| formula | space group | case | method | remark | result |
|---|---|---|---|---|---|
| orthorhombic MgO10V4 | Amm2 | temperature: 300 | Boltzmann equation in r2SCAN+U | without scattering by spins | average κ_lat (r2SCAN+U, 300 K) 2.90 W/mK; κ_lat anisotropy ratio (max/min) at 300 K from BTE calculations using r2SCAN with a Hubbard U correction 2.18 |
| monoclinic Ca2MoO6Ta | P21/c | temperature: 300 | Boltzmann equation in r2SCAN+U | without scattering by spins | average κ_lat (r2SCAN+U, 300 K) 6.30 W/mK; lattice thermal conductivity along the least conductive direction at 300 K (BTE, r2SCAN+U) 6.12 W/mK; κ_lat anisotropy ratio (max/min) at 300 K from BTE calculations using r2SCAN with a Hubbard U correction 1.07 |
| orthorhombic Mg11Mn2O13 | Immm | - | Boltzmann equation in r2SCAN+U | without scattering by spins | average κ_lat (r2SCAN+U, 300 K) 18.66 W/mK |
| orthorhombic LiNiO4Sn | Imma | temperature: 300 | Boltzmann equation in r2SCAN+U | without scattering by spins | average κ_lat (r2SCAN+U, 300 K) 10.66 W/mK; lattice thermal conductivity along the least conductive direction at 300 K (BTE, r2SCAN+U) 9.02 W/mK; κ_lat anisotropy ratio (max/min) at 300 K from BTE calculations using r2SCAN with a Hubbard U correction 1.39 |
| Mn3Cr(PO4)4 | P1 | temperature: 300 | Boltzmann equation in r2SCAN+U | without scattering by spins | average κ_lat (r2SCAN+U, 300 K) 5.87 W/mK; lattice thermal conductivity along the least conductive direction at 300 K (BTE, r2SCAN+U) 5.52 W/mK; κ_lat anisotropy ratio (max/min) at 300 K from BTE calculations using r2SCAN with a Hubbard U correction 1.11 |
| trigonal Mn2O6Pb | P-31m | temperature: 300 | Boltzmann equation in r2SCAN+U | without scattering by spins | average κ_lat (r2SCAN+U, 300 K) 18.4 W/mK; lattice thermal conductivity along the least conductive direction at 300 K (BTE, r2SCAN+U) 17.02 W/mK; κ_lat anisotropy ratio (max/min) at 300 K from BTE calculations using r2SCAN with a Hubbard U correction 1.12 |
| 6H-Ba3Fe2O9Te | - | temperature: 300 | Boltzmann equation in r2SCAN+U | without scattering by spins | average κ_lat (r2SCAN+U, 300 K) 3.50 W/mK; lattice thermal conductivity along the least conductive direction at 300 K (BTE, r2SCAN+U) 3.46 W/mK; κ_lat anisotropy ratio (max/min) at 300 K from BTE calculations using r2SCAN with a Hubbard U correction 1.02 |
| triclinic C4Mn3NaO12 | P-1 | temperature: 300 | Boltzmann equation in r2SCAN+U | without scattering by spins | average κ_lat (r2SCAN+U, 300 K) 3.61 W/mK; lattice thermal conductivity along the least conductive direction at 300 K (BTE, r2SCAN+U) 2.59 W/mK; κ_lat anisotropy ratio (max/min) at 300 K from BTE calculations using r2SCAN with a Hubbard U correction 1.69 |
| monoclinic sodium cuprate(III) | C2/m | temperature: 300 | Boltzmann equation in r2SCAN+U | - | average κ_lat (r2SCAN+U, 300 K) 18.92 W/mK; lattice thermal conductivity along the least conductive direction at 300 K (BTE, r2SCAN+U) 5.62 W/mK; κ_lat anisotropy ratio (max/min) at 300 K from BTE calculations using r2SCAN with a Hubbard U correction 7.32; mean relative phonon linewidth at 300 K (BTE, r2SCAN+U) 1.84 %; relative contribution of phonon coherences to the lattice thermal conductivity at 300 K (BTE, r2SCAN+U) 1.18 % |
| Gd2ZrO5 | P21/c | temperature: 300 | Boltzmann equation in r2SCAN+U | without scattering by spins | average κ_lat (r2SCAN+U, 300 K) 1.81 W/mK; lattice thermal conductivity along the least conductive direction at 300 K (BTE, r2SCAN+U) 1.50 W/mK; κ_lat anisotropy ratio (max/min) at 300 K from BTE calculations using r2SCAN with a Hubbard U correction 1.44 |
| trigonal AsNiO3 | P-31m | temperature: 300 | Boltzmann equation in r2SCAN+U | without scattering by spins | average κ_lat (r2SCAN+U, 300 K) 19.06 W/mK; lattice thermal conductivity along the least conductive direction at 300 K (BTE, r2SCAN+U) 14.72 W/mK; κ_lat anisotropy ratio (max/min) at 300 K from BTE calculations using r2SCAN with a Hubbard U correction 1.44 |
| Sr2MnO4 | I4/mmm | temperature: 300 | Boltzmann equation in r2SCAN+U | without scattering by spins | average κ_lat (r2SCAN+U, 300 K) 10.45 W/mK; lattice thermal conductivity along the least conductive direction at 300 K (BTE, r2SCAN+U) 7.72 W/mK; κ_lat anisotropy ratio (max/min) at 300 K from BTE calculations using r2SCAN with a Hubbard U correction 1.53 |